DFT results

With r²SCAN, we obtain for the (1 1 1) facet of orthorhombic Al3KO5 (P212121) a γ_surf of 1.2 J m⁻².
With a search for surface states (r2SCAN), we obtain for orthorhombic Be2SeTe (Pna21) (remark: may differ on a face or cut of like energy) a theoretical energy range of the band gap covered by surface states of 0.25 eV, a theoretical band gap narrowing due to occupied surface states of 0.00 eV and a theoretical in-gap extent of unoccupied surface states below the bulk CBM of 0.25 eV.